Simulation summary

formula & symmetry & system & functional & formation enthalpy [eV atom⁻¹] & experimental value \\
\hline
cubic Au$_3$Cd & No. 221 & - & r²SCAN & -0.15 & - \\
double perovskite Ba$_2$LuSbO$_6$ & - & - & r²SCANh & -2.96 & - \\
tetragonal Hg$_4$CdSe$_5$ & No. 119 & - & HSE06 & -0.41 & - \\
cubic Ba$_2$InNbO$_6$ & No. 225 & - & HSE06 & -2.70 & - \\
wurtzite CdO & - & - & r²SCAN & -1.18 & CdO (fcc, Fm-3m): formation enthalpy -258.2 kJ/mol (298 K) \\
K2PtCl6-type Cs$_2$TcCl$_6$ & - & - & r²SCAN+rVV10 & -1.79 & - \\
orthorhombic Y$_2$ZnAl$_3$ & No. 69 & - & r²SCAN & -0.54 & - \\
Ga3BN4 & P1 & no spin & r²SCAN & -0.63 & - \\
Sc4Zn3Al & R-3m & - & r²SCAN & -0.43 & - \\
orthorhombic LaNiB$_3$O$_7$ & No. 67 & - & r²SCAN+U & -2.79 & - \\
orthorhombic BaSiO$_3$ & - & - & r²SCAN & -3.23 & formation enthalpy -1623.6 kJ/mol (298 K) \\
Heusler Cu2HfAl & Fm-3m & - & r²SCAN & -0.36 & - \\
NaCr2Te4 & P2/m & - & r²SCAN & -0.60 & - \\
rhombohedral As$_3$Se$_2$ & No. 166 & - & vdW-DF-cx & -0.04 & - \\
trigonal SrAlGeH & No. 156 & - & r²SCAN & -0.61 & - \\
orthorhombic SrCaSn & No. 62 & - & r²SCAN+rVV10 & -0.82 & - \\
cubic La$_3$In$_5$O$_{12}$ & No. 230 & - & HSE06 & -2.33 & - \\
orthorhombic Sc$_3$RhO & No. 63 & - & r²SCAN & -1.71 & - \\
double perovskite La$_2$MgMnO$_6$ & - & - & r²SCAN+U & -3.20 & - \\
tetragonal Zn$_2$SnGeN$_4$ & No. 82 & - & r²SCAN & -0.20 & - \\
monoclinic Sc$_5$HfN$_4$ & No. 12 & - & r²SCAN & -1.72 & - \\
BaCu2O2 & I41/amd & - & r²SCAN & -1.50 & - \\
Sc2CoZn & Fm-3m & - & r²SCAN & -0.33 & - \\
rhombohedral Si$_8$Te$_7$Se & No. 160 & - & r²SCAN+rVV10 & 0.22 & - \\